DFT results

Calculations on the gas-phase reaction IrCl(PF3)2 + H2 → IrH(PF3)2 + HCl with transition-state theory on ωB97M-V//PBE0-D3(BJ) (remark: not checked against measurements; the saddle lies below the separated products; oxidative addition wasn't searched) yield a log10 k_eff (s⁻¹) per molecule at 100 Pa co-reactant pressure and 200 °C of -2.9, a log10 k_eff (s⁻¹) per molecule at 100 Pa co-reactant pressure and 300 °C of -0.8 and a log10 k_eff (s⁻¹) per molecule at 100 Pa co-reactant pressure and 400 °C of 0.6.

With transition-state theory on ωB97M-V//PBE0-D3(BJ), we obtain for the gas-phase reaction Al(NEtMe)3 + H2S → Al(NEtMe)2(SH) + HNEtMe (remark: not checked against measurements; the reactants first form a complex; the barrier from the reactants' complex may be much higher) a log10 k_eff (s⁻¹) per molecule at 100 Pa co-reactant pressure and 200 °C of 3.0, a log10 k_eff (s⁻¹) per molecule at 100 Pa co-reactant pressure and 300 °C of 2.8 and a log10 k_eff (s⁻¹) per molecule at 100 Pa co-reactant pressure and 400 °C of 2.7.

Calculations on the gas-phase reaction RuF3 + H2 → RuHF2 + HF with transition-state theory on r2SCAN-D4//PBE0-D3(BJ) (remark: not checked against measurements; oxidative addition wasn't searched) yield a log10 k_eff (s⁻¹) per molecule at 100 Pa co-reactant pressure and 200 °C of -0.1, a log10 k_eff (s⁻¹) per molecule at 100 Pa co-reactant pressure and 300 °C of 0.6 and a log10 k_eff (s⁻¹) per molecule at 100 Pa co-reactant pressure and 400 °C of 1.1.

Calculations on the gas-phase reaction SiH(NMe2)3 + HF → SiF(NMe2)3 + H2 with transition-state theory on CCSD(T)//PBE0-D3(BJ) (remark: not checked against measurements; the barrier from the reactants' complex may be much higher) yield a log10 k_eff (s⁻¹) per molecule at 100 Pa co-reactant pressure and 200 °C of -10.5, a log10 k_eff (s⁻¹) per molecule at 100 Pa co-reactant pressure and 300 °C of -8.2 and a log10 k_eff (s⁻¹) per molecule at 100 Pa co-reactant pressure and 400 °C of -6.6.

With transition-state theory on ωB97M-V//PBE0-D3(BJ), we obtain for the gas-phase reaction MoCpMe(CO)3 + H2 → MoHMe(CO)3 + CpH (remark: not checked against measurements; oxidative addition wasn't searched) a log10 k_eff (s⁻¹) per molecule at 100 Pa co-reactant pressure and 200 °C of -23.0, a log10 k_eff (s⁻¹) per molecule at 100 Pa co-reactant pressure and 300 °C of -18.2 and a log10 k_eff (s⁻¹) per molecule at 100 Pa co-reactant pressure and 400 °C of -14.8.

With transition-state theory on PBE0-D3(BJ)//ωB97M-V, we obtain for the gas-phase reaction GaI3 + NH3 → GaI2(NH2) + HI (remark: not checked against measurements; the saddle lies below the separated products; the barrier from the reactants' complex may be much higher) a log10 k_eff (s⁻¹) per molecule at 100 Pa co-reactant pressure and 200 °C of -4.0, a log10 k_eff (s⁻¹) per molecule at 100 Pa co-reactant pressure and 300 °C of -2.7 and a log10 k_eff (s⁻¹) per molecule at 100 Pa co-reactant pressure and 400 °C of -1.9.

With transition-state theory on ωB97M(2)//PBE0-D3(BJ), we obtain for the gas-phase reaction BiPh3 + HF → BiPh2F + C6H6 (remark: not checked against measurements; the barrier from the reactants' complex may be much higher) a log10 k_eff (s⁻¹) per molecule at 100 Pa co-reactant pressure and 200 °C of -6.0, a log10 k_eff (s⁻¹) per molecule at 100 Pa co-reactant pressure and 300 °C of -4.5 and a log10 k_eff (s⁻¹) per molecule at 100 Pa co-reactant pressure and 400 °C of -3.4.

With transition-state theory on PBE0-D3(BJ), we obtain for the gas-phase reaction Ru(EtCp)Et(CO)2 + NH3 → Ru(EtCp)(NH2)(CO)2 + C2H6 (remark: not checked against measurements; the barrier from the reactants' complex may be much higher) a log10 k_eff (s⁻¹) per molecule at 100 Pa co-reactant pressure and 200 °C of -22.0, a log10 k_eff (s⁻¹) per molecule at 100 Pa co-reactant pressure and 300 °C of -17.7 and a log10 k_eff (s⁻¹) per molecule at 100 Pa co-reactant pressure and 400 °C of -14.6.

With transition-state theory on ωB97M-V, we obtain for the gas-phase reaction Ga(OtBu)3 + HF → GaF(OtBu)2 + tBuOH (remark: not checked against measurements; the saddle lies below the separated products; the reactants first form a complex; the barrier from the reactants' complex may be much higher) a log10 k_eff (s⁻¹) per molecule at 100 Pa co-reactant pressure and 400 °C of 6.8.

Calculations on the gas-phase reaction InMe2(dmp) + HF → InMe2F + NMe2Pr (dmp: 3-dimethylaminopropyl) with transition-state theory on ωB97M-V//PBE0-D3(BJ) (remark: not checked against measurements; the barrier from the reactants' complex may be much higher) yield a log10 k_eff (s⁻¹) per molecule at 100 Pa co-reactant pressure and 200 °C of 0.0, a log10 k_eff (s⁻¹) per molecule at 100 Pa co-reactant pressure and 300 °C of 0.5 and a log10 k_eff (s⁻¹) per molecule at 100 Pa co-reactant pressure and 400 °C of 0.8.

Calculations on the gas-phase reaction Al(NEtMe)3 + H2O → Al(NEtMe)2(OH) + HNEtMe with transition-state theory on ωB97M(2)//PBE0-D3(BJ) (remark: not checked against measurements; the reactants first form a complex; the barrier from the reactants' complex may be much higher) yield a log10 k_eff (s⁻¹) per molecule at 100 Pa co-reactant pressure and 200 °C of 6.7, a log10 k_eff (s⁻¹) per molecule at 100 Pa co-reactant pressure and 300 °C of 5.8 and a log10 k_eff (s⁻¹) per molecule at 100 Pa co-reactant pressure and 400 °C of 5.2.

Calculations on the gas-phase reaction Te(tBu)2 + H2O → Te(tBu)(OH) + isobutane with transition-state theory on ωB97M(2)//PBE0-D3(BJ) (remark: not checked against measurements; the barrier from the reactants' complex may be much higher) yield a log10 k_eff (s⁻¹) per molecule at 100 Pa co-reactant pressure and 200 °C of -23.9, a log10 k_eff (s⁻¹) per molecule at 100 Pa co-reactant pressure and 300 °C of -19.2 and a log10 k_eff (s⁻¹) per molecule at 100 Pa co-reactant pressure and 400 °C of -15.9.

Calculations on the gas-phase reaction Zr(NMe2)4 + HF → ZrF(NMe2)3 + HNMe2 with transition-state theory on CCSD(T)//PBE0-D3(BJ) (remark: not checked against measurements; the reactants first form a complex; the barrier from the reactants' complex may be much higher) yield a log10 k_eff (s⁻¹) per molecule at 100 Pa co-reactant pressure and 300 °C of 6.5 and a log10 k_eff (s⁻¹) per molecule at 100 Pa co-reactant pressure and 400 °C of 5.9.

With transition-state theory on PBE0-D3(BJ), we obtain for the gas-phase reaction PEt3 + HF → PEt2F + C2H6 (remark: not checked against measurements; the barrier from the reactants' complex may be much higher) a log10 k_eff (s⁻¹) per molecule at 100 Pa co-reactant pressure and 200 °C of -23.5, a log10 k_eff (s⁻¹) per molecule at 100 Pa co-reactant pressure and 300 °C of -18.8 and a log10 k_eff (s⁻¹) per molecule at 100 Pa co-reactant pressure and 400 °C of -15.5.

Calculations on the gas-phase reaction Zn(OMe)2 + HF → ZnF(OMe) + MeOH with transition-state theory on CCSD(T)//PBE0-D3(BJ) (remark: not checked against measurements; the saddle lies below the separated products; the reactants first form a complex; the barrier from the reactants' complex may be much higher) yield a log10 k_eff (s⁻¹) per molecule at 100 Pa co-reactant pressure and 400 °C of 6.6.

With transition-state theory on r2SCAN-D4//PBE0-D3(BJ), we obtain for the gas-phase reaction ZrCp2Cl2 + NH3 → ZrCpCl2(NH2) + CpH (remark: not checked against measurements; the barrier from the reactants' complex may be much higher) a log10 k_eff (s⁻¹) per molecule at 100 Pa co-reactant pressure and 200 °C of -10.8, a log10 k_eff (s⁻¹) per molecule at 100 Pa co-reactant pressure and 300 °C of -8.5 and a log10 k_eff (s⁻¹) per molecule at 100 Pa co-reactant pressure and 400 °C of -6.8.

With transition-state theory on ωB97M-V//PBE0-D3(BJ), we obtain for the gas-phase reaction GaBr3 + H2S → GaBr2(SH) + HBr (remark: not checked against measurements; the saddle lies below the separated products; the barrier from the reactants' complex may be much higher) a log10 k_eff (s⁻¹) per molecule at 100 Pa co-reactant pressure and 200 °C of -0.6, a log10 k_eff (s⁻¹) per molecule at 100 Pa co-reactant pressure and 300 °C of 0.0 and a log10 k_eff (s⁻¹) per molecule at 100 Pa co-reactant pressure and 400 °C of 0.4.

Calculations on the gas-phase reaction TiCp(NMe2)3 + SiH4 → TiCpH(NMe2)2 + SiH3(NMe2) with transition-state theory on CCSD(T)//PBE0-D3(BJ) (remark: not checked against measurements; a lower saddle may have been missed) yield a log10 k_eff (s⁻¹) per molecule at 100 Pa co-reactant pressure and 200 °C of -8.5, a log10 k_eff (s⁻¹) per molecule at 100 Pa co-reactant pressure and 300 °C of -6.8 and a log10 k_eff (s⁻¹) per molecule at 100 Pa co-reactant pressure and 400 °C of -5.6.

Calculations on the gas-phase reaction SnBr4 + HF → SnFBr3 + HBr with transition-state theory on r2SCAN-D4//PBE0-D3(BJ) (remark: not checked against measurements; the barrier from the reactants' complex may be much higher) yield a log10 k_eff (s⁻¹) per molecule at 100 Pa co-reactant pressure and 200 °C of -2.6, a log10 k_eff (s⁻¹) per molecule at 100 Pa co-reactant pressure and 300 °C of -1.5 and a log10 k_eff (s⁻¹) per molecule at 100 Pa co-reactant pressure and 400 °C of -0.8.

With transition-state theory on ωB97M(2)//PBE0-D3(BJ), we obtain for the gas-phase reaction BH3 + H2O → BH2(OH) + H2 (remark: not checked against measurements; the barrier from the reactants' complex may be much higher) a log10 k_eff (s⁻¹) per molecule at 100 Pa co-reactant pressure and 200 °C of -1.2, a log10 k_eff (s⁻¹) per molecule at 100 Pa co-reactant pressure and 300 °C of -0.4 and a log10 k_eff (s⁻¹) per molecule at 100 Pa co-reactant pressure and 400 °C of 0.2.

Calculations on the gas-phase reaction V(NEt2)4 + NH3 → V(NH2)(NEt2)3 + HNEt2 with transition-state theory on PBE0-D3(BJ) (remark: not checked against measurements; the barrier from the reactants' complex may be much higher) yield a log10 k_eff (s⁻¹) per molecule at 100 Pa co-reactant pressure and 200 °C of -7.4, a log10 k_eff (s⁻¹) per molecule at 100 Pa co-reactant pressure and 300 °C of -5.8 and a log10 k_eff (s⁻¹) per molecule at 100 Pa co-reactant pressure and 400 °C of -4.7.

With transition-state theory on ωB97M(2)//PBE0-D3(BJ), we obtain for the gas-phase reaction TiCp2Cl2 + H2 → TiCpHCl2 + CpH (remark: not checked against measurements) a log10 k_eff (s⁻¹) per molecule at 100 Pa co-reactant pressure and 200 °C of -17.9, a log10 k_eff (s⁻¹) per molecule at 100 Pa co-reactant pressure and 300 °C of -14.1 and a log10 k_eff (s⁻¹) per molecule at 100 Pa co-reactant pressure and 400 °C of -11.3.

Calculations on the gas-phase reaction La(iPrCp)3 + HF → La(iPrCp)2F + iPrCpH with transition-state theory on r2SCAN-D4//PBE0-D3(BJ) (remark: not checked against measurements; the saddle lies below the separated products; the reactants first form a complex; the barrier from the reactants' complex may be much higher) yield a log10 k_eff (s⁻¹) per molecule at 100 Pa co-reactant pressure and 300 °C of 6.2 and a log10 k_eff (s⁻¹) per molecule at 100 Pa co-reactant pressure and 400 °C of 5.7.

With transition-state theory on PBE0-D3(BJ), we obtain for the gas-phase reaction MoOBr3 + SiH4 → Mo(O)HBr2 + SiH3Br (remark: not checked against measurements) a log10 k_eff (s⁻¹) per molecule at 100 Pa co-reactant pressure and 200 °C of -2.7, a log10 k_eff (s⁻¹) per molecule at 100 Pa co-reactant pressure and 300 °C of -1.9 and a log10 k_eff (s⁻¹) per molecule at 100 Pa co-reactant pressure and 400 °C of -1.2.

Calculations on the gas-phase reaction In(OEt)3 + H2S → In(OEt)2(SH) + EtOH with transition-state theory on PBE0-D3(BJ) (remark: not checked against measurements; the reactants first form a complex; the barrier from the reactants' complex may be much higher) yield a log10 k_eff (s⁻¹) per molecule at 100 Pa co-reactant pressure and 300 °C of 6.3 and a log10 k_eff (s⁻¹) per molecule at 100 Pa co-reactant pressure and 400 °C of 5.6.

With transition-state theory on ωB97M-V, we obtain for the gas-phase reaction Ni(dmap)2 + NH3 → Ni(NH2)(dmap) + Hdmap (dmap: 1-dimethylamino-2-propoxo) (remark: not checked against measurements; the saddle lies below the separated products; unsure, as CCSD(T) disagrees; a ground state's spin is unsure; spin-contaminated; the products need a change of spin; the barrier from the reactants' complex may be much higher) a log10 k_eff (s⁻¹) per molecule at 100 Pa co-reactant pressure and 200 °C of -5.4, a log10 k_eff (s⁻¹) per molecule at 100 Pa co-reactant pressure and 300 °C of -4.0 and a log10 k_eff (s⁻¹) per molecule at 100 Pa co-reactant pressure and 400 °C of -3.0.

Calculations on the gas-phase reaction TaEt5 + H2O → TaEt4(OH) + C2H6 with transition-state theory on ωB97M(2)//PBE0-D3(BJ) (remark: not checked against measurements; the barrier from the reactants' complex may be much higher) yield a log10 k_eff (s⁻¹) per molecule at 100 Pa co-reactant pressure and 200 °C of 0.0, a log10 k_eff (s⁻¹) per molecule at 100 Pa co-reactant pressure and 300 °C of 0.4 and a log10 k_eff (s⁻¹) per molecule at 100 Pa co-reactant pressure and 400 °C of 0.7.

Calculations on the gas-phase reaction ZrCp(NMe2)3 + HF → ZrCpF(NMe2)2 + HNMe2 with transition-state theory on CCSD(T)//PBE0-D3(BJ) (remark: not checked against measurements; the reactants first form a complex; the barrier from the reactants' complex may be much higher) yield a log10 k_eff (s⁻¹) per molecule at 100 Pa co-reactant pressure and 300 °C of 6.2 and a log10 k_eff (s⁻¹) per molecule at 100 Pa co-reactant pressure and 400 °C of 5.5.

With transition-state theory on ωB97M-V//PBE0-D3(BJ), we obtain for the gas-phase reaction Si(OMe)4 + H2O → Si(OH)(OMe)3 + MeOH (remark: not checked against measurements; the barrier from the reactants' complex may be much higher) a log10 k_eff (s⁻¹) per molecule at 100 Pa co-reactant pressure and 200 °C of -8.3, a log10 k_eff (s⁻¹) per molecule at 100 Pa co-reactant pressure and 300 °C of -6.5 and a log10 k_eff (s⁻¹) per molecule at 100 Pa co-reactant pressure and 400 °C of -5.1.

With transition-state theory on ωB97M(2)//PBE0-D3(BJ), we obtain for the gas-phase reaction BiH3 + H2O → BiH2(OH) + H2 (remark: not checked against measurements; the barrier from the reactants' complex may be much higher) a log10 k_eff (s⁻¹) per molecule at 100 Pa co-reactant pressure and 200 °C of -14.5, a log10 k_eff (s⁻¹) per molecule at 100 Pa co-reactant pressure and 300 °C of -11.3 and a log10 k_eff (s⁻¹) per molecule at 100 Pa co-reactant pressure and 400 °C of -9.0.

Calculations on the gas-phase reaction In(acac)3 + HF → InF(acac)2 + Hacac (acac: acetylacetonato) with transition-state theory on ωB97M(2)//PBE0-D3(BJ) (remark: not checked against measurements; the saddle lies below the separated products; the barrier from the reactants' complex may be much higher) yield a log10 k_eff (s⁻¹) per molecule at 100 Pa co-reactant pressure and 200 °C of 0.3, a log10 k_eff (s⁻¹) per molecule at 100 Pa co-reactant pressure and 300 °C of 0.7 and a log10 k_eff (s⁻¹) per molecule at 100 Pa co-reactant pressure and 400 °C of 0.9.

Calculations on the gas-phase reaction GaI3 + H2O → GaI2(OH) + HI with transition-state theory on CCSD(T)//PBE0-D3(BJ) (remark: not checked against measurements; the saddle lies below the separated products; the barrier from the reactants' complex may be much higher) yield a log10 k_eff (s⁻¹) per molecule at 100 Pa co-reactant pressure and 200 °C of -3.2, a log10 k_eff (s⁻¹) per molecule at 100 Pa co-reactant pressure and 300 °C of -2.0 and a log10 k_eff (s⁻¹) per molecule at 100 Pa co-reactant pressure and 400 °C of -1.2.